Computed values

- gas-phase dissociation SbH2(iPr) → SbH(iPr) + H: PBE0-D3(BJ)//ωB97X-D3(BJ) (remark: not checked against measurements) bond dissociation energy at 0 K 2.71 eV
- clean molybdenum (110) versus OH-terminated amorphous SiO2 (4.1 OH/nm²), initial uptake of tricarbonyl(cycloheptatriene)molybdenum after the inhibitor 3-hexyne (100 Pa; a full layer wherever it stays), precursor gas at 10 Pa: transition-state theory on optB88-vdW//r²SCAN+rVV10 (no better than guessing on published processes) (remark: r2SCAN+rVV10 missed its lab check on sticking probabilities; first steps on ideal surfaces, not a film's selectivity; one patch of a glass that a learned potential made; the limits are for a further step that takes 1 s or no time; the slab has a lower form; this approach missed its lab check on selectivity; uptake on Mo(110) is rough; uptake on SiO2 may be too low) lower limit of log10 of the uptake rate on Mo(110) over that on SiO2 (150 °C) -26.6, lower limit of log10 of the uptake rate on Mo(110) over that on SiO2 (250 °C) -20.3, lower limit of log10 of the uptake rate on Mo(110) over that on SiO2 (350 °C) -17.5, upper limit of log10 of the uptake rate on Mo(110) over that on SiO2 (150 °C) -22.8, upper limit of log10 of the uptake rate on Mo(110) over that on SiO2 (250 °C) -16.6, upper limit of log10 of the uptake rate on Mo(110) over that on SiO2 (350 °C) -12.4
- anatase TiO2:Al,Mo (2 Al and 1 Mo at Ti sites, 16-formula-unit cell), most stable ordering identified (P-4m2), optimized at zero stress: r²SCAN+rVV10 (remark: not checked against measurements) effective coordination number of Al 6, largest displacement of Al from its ideal site 0.03 Å, mean bond length of Mo 1.904 Å, shortest bond of Mo 1.888 Å, effective coordination number of Mo 6, largest displacement of Mo from its ideal site 0.00 Å
- the gas-phase dissociative electron attachment e⁻ + MoCl(CO)2 → Mo(CO)2⁻ + Cl: CCSD(T)//ωB97X-D3(BJ) (remark: not checked against measurements; a ground state's spin is unsure) thermochemical threshold energy at 0 K 2.84 eV
- free-standing (011) slab of polar orthorhombic (Pca21) Hf0.5Zr0.5O2 with 8 cation layers, polar c axis, layer-by-layer Hf/Zr ordering, coverage of 4 H2O on each face with 1 H⁺ relocated from the positive to the negative face, both per 37 Å²: one-shot HSE06 on r²SCAN+rVV10 orbitals and geometries (remark: this method missed its lab check; some molecules are loosely bound and turn easily; sensitive to the arrangement of H; the k-mesh can miss a band edge) ionisation energy (from the bulk band edge, polarization's positive face) 7.86 eV, ionisation energy (from the bulk band edge, polarization's negative face) 6.59 eV
- gas-phase silyl group transfer between Ga(CH3)3 and Si2H6 producing Ga(SiH3)(CH3)2 and SiH3CH3: ωB97X-D3(BJ) Ga-C distance (reacting bond in the first reactant) 1.97 Å, Ga-C Mayer bond order (reacting bond in the first reactant) 1.03, Hirshfeld charge on the Ga in the first reactant 0.52 e, Si-Si distance (reacting bond in the second reactant) 2.33 Å, Si-Si Mayer bond order (reacting bond in the second reactant) 0.95, Hirshfeld charge on the Si at the reaction site in the second reactant 0.2 e
- SiO2 on the polar faces of 4H-SiC, Si atom (bonded to 4 O at 1.53 to 1.69 Å; 1.5 Å from the defect's centre; 3.7 Å into the amorphous SiO2 from the interface at the Si face (0001) of 4H-SiC) at an O dangling bond (backed by one Si) (charge -1; 3.4 Å into the amorphous SiO2 from the interface at the Si face (0001) of 4H-SiC) in a stack: HSE06 ΔSCF (remark: atoms' shifts narrowly missed their lab check; one small model of the interface; the frozen core made Si's shifts 12% too large in test molecules; includes this model's interface dipole) core-level Si 2p binding-energy shift (relative to the mean line inside the 4H-SiC without the defect) -0.35 eV
- OH on TiN(111) covered by a full layer of O at the positions the next N atoms would take, not dissociated, surface concentration 1.08E14 cm-2: r²SCAN+rVV10 (remark: an idealized termination; a bond of the surface opens) net Bader charge on the adsorbate -0.53 e, work function change on adsorption -0.78 eV, magnitude of the adsorbate's Hirshfeld spin moment 0.00 μB
- initially unpassivated molybdenum (100) surface with fluorine adsorbed to an areal density of 30.3 atoms/nm², surface area of 0.79 nm² per cell: r²SCAN+rVV10 (remark: a rebuilt layer, which a real surface needn't reach; from a provisional projection; its electronic state is in doubt; r2SCAN+rVV10's magnetism here may be an artefact) mean ICOHP of the intact back bonds to Mo before the modification (surface Mo bonded to 1 F of the added atoms) -2.03 eV, mean ICOHP of the intact back bonds to Mo after the modification (surface Mo bonded to 1 F of the added atoms) -2.19 eV
- amorphous ternary oxide containing indium and gallium in a mole ratio of 3 to 1, O atom (bonded to 1 In and 2 Ga; 2.63 Å from the defect) at an O vacancy (charge 0; the missing O was bonded to 1 In and 2 Ga; nearest metals Ga at 1.5 Å, In at 1.9 Å, Ga at 2.4 Å, Ga at 2.7 Å and Ga at 3.5 Å): r²SCAN (remark: not checked against measurements; a learned potential made the glass; with the core hole its sign may differ) initial-state O 1s binding-energy shift (relative to its element's mean in the defect-free film) 0.21 eV, initial-state O 1s binding-energy shift (relative to the same atom without the defect) 0.09 eV
- W (110), bare, trichloro(cyclopentadienyl)hafnium adsorbed on a full inhibitor layer of (dimethylamino)trimethylsilane (bound by SiMe3(NMe2) → SiC5H14N* + ½ H2; 2.0 per nm²), less one molecule per cell,, A = 1.48 nm² per cell: optB88-vdW//r²SCAN+rVV10 (remark: not checked against measurements) molecular adsorption energy (negative if bound) -2.79 eV
- gaseous Mo(CO)2(NH3)⁺, quartet, cation of: amminedicarbonylmolybdenum: ωB97M-V//ωB97X-D3(BJ) (remark: a ground state's spin is unsure) electronic energy of the doublet relative to the quartet 0.12 eV
- β-Si3N4(0001) (NH2: 6.0 nm⁻², NH: 6.0 nm⁻²), band of the rock of NH2 bonded to Si (mixed with the rock of CH3 bonded to Si; one mode per cell) at the reacting site after the step N-H* + SiMe3Cl → N-SiMe3* + HCl, in-plane cell area of 1.5 nm²: rev-vdW-DF2 (remark: not checked against measurements; the product may have lower forms) infrared intensity (per cell, field normal to the surface) 5.4 km/mol
- 7.6×10²⁰ cm⁻³ Sn-doped SiC (polytype 3C, F-43m, C-site dopant fraction 1.56%), neutral dopants on a regular lattice, r2SCAN cell of the dopant-free crystal, SOC off: LAK on r²SCAN geometries (remark: the same calculation in HSE06 missed its lab check; other states lie between the host-like edges) computed change in the band gap on doping (between the host-like band edges) 0.093 eV
- ZrO2 (Pca2₁) doped with Ce at 6.25% of the cation sublattice, ε = +1% (biaxial), (001) film, Zr30Ce2O64 SQS supercell, uniform P reversal, oxygen moving across the cation planes via a Pbcm structure: DFT-LDA (remark: the same calculation in r2SCAN+rVV10 missed its lab check; real films switch at far lower fields) intrinsic coercive field from the path's steepest slope (forward) 13.6 MV/cm, intrinsic coercive field from the path's steepest slope (backward) 13.6 MV/cm
- copper dialuminide [I4/mcm, tetragonal], vacancy-mediated Ta diffusion, substitutional on the Al site, paired with V_Al: PBEsol on r²SCAN geometries (remark: not checked against measurements) solute-vacancy binding energy (positive if they attract) 0.67 eV
- LaNiSb [P6_3/mmc, hexagonal], r2SCAN-relaxed structure: r²SCAN + Boltzmann transport with a constant relaxation time (remark: this method missed its lab check on Hall coefficients for a constant mean free path; the mean Hall coefficient's sign depends on the scattering that is assumed; so anisotropic that a polycrystal's value can lie far from the mean) ordinary weak-field Hall coefficient at 295 K (negative if electron-like) (field along a) 9.29 ×10⁻¹⁰ m³/C, ordinary weak-field Hall coefficient at 295 K (negative if electron-like) (field along c) 17.8 ×10⁻¹⁰ m³/C, ordinary weak-field Hall coefficient at 295 K (negative if electron-like) (averaged over directions) 12.1 ×10⁻¹⁰ m³/C
- F in place of O at the 180° domain wall on (010) in polar orthorhombic (Pca21) HfO2, with the tetragonal pattern kept and the polar layers in register, charge +1, defect at (0.25, 0.75, 0.25) of the non-polar parent's cell, 3-fold O site, one defect per 53 Å² of wall, wall moving with oxygen staying in its cation tetrahedron: HSE06 on r²SCAN+rVV10 geometries (remark: not checked against measurements; uncorrected for its images' field, which can attract the wall) barrier for the wall to step through the defect (easier direction) 0.298 eV, barrier for the wall to step through the defect (harder direction) 0.299 eV, highest overall climb for the wall to pass the defect (easier direction) 0.304 eV, highest overall climb for the wall to pass the defect (harder direction) 0.304 eV
- gaseous PH2(CF3), name: (trifluoromethyl)phosphine: B2GP-PLYP-D3(BJ)//ωB97X-D3(BJ) (remark: not checked against measurements) adiabatic ionization energy 10.16 eV
- α-aluminum(III) oxide [R-3c, rhombohedral], Ru at the Al position, lowest-energy configuration for each charge state: r²SCAN (remark: not checked against measurements) lowest principal value of the elastic dipole (positive if it expands the crystal) (charge -1, Fermi level at the valence band top) 7.3 eV, middle principal value of the elastic dipole (positive if it expands the crystal) (charge -1, Fermi level at the valence band top) 15.9 eV, highest principal value of the elastic dipole (positive if it expands the crystal) (charge -1, Fermi level at the valence band top) 15.9 eV
- the aqueous oxidation of the Ge-Si bond of Ge(SiH3)(OH)2-SiH3 (a cluster model of SiGe) by H2O2 with F⁻, 3 further explicit waters, etchant at 1 mol/L, its parts already together, multistep oxidation: LC-ωPBE-D3(BJ)/SMD//B3LYP-D4 (remark: this method missed its lab check; no saddle was found, so a constrained structure stands in for it) Gibbs energy of the first transition state relative to the separated reactants (Si-F forms, 25 °C) 38.6 kJ/mol
- zincblende gallium monoarsenide [F-43m, cubic], Cl interstitial defect: HSE (remark: a lower state may be missing; this method missed its lab check) highest stable charge 1 e, lowest stable charge -1 e
- melt-quenched amorphous InGaZnO4 (quench rate 270 K/ps), O atom (bonded to 2 In and 1 Ga; 2.99 Å from the defect) at an O vacancy (charge +2; the missing O was bonded to 1 In, 1 Ga and 1 Zn; nearest metals In at 1.9 Å, Zn at 2.0 Å, Ga at 2.5 Å, Ga at 3.1 Å and Ga at 3.3 Å): r²SCAN (remark: such values missed their lab check; a learned potential made the glass; the sign means little, as η is near 1) quadrupole coupling C_Q of ¹⁷O 4.66 MHz, field-gradient asymmetry η 0.99
- Sb-substituted 3C-SiC (F-43m) at a doping level of 1.5×10²¹ atoms/cm³ (3.12% of C lattice positions), neutral dopants on a regular lattice, r2SCAN cell of the dopant-free crystal, SOC off: r²SCAN (remark: not checked against measurements) shift on doping of the lowest level into which the valence band edge splits -0.477 eV, spectral weight of the lowest level into which the valence band edge splits 43 %, shift on doping of the second-lowest level into which the valence band edge splits 0.402 eV, spectral weight of the second-lowest level into which the valence band edge splits 54 %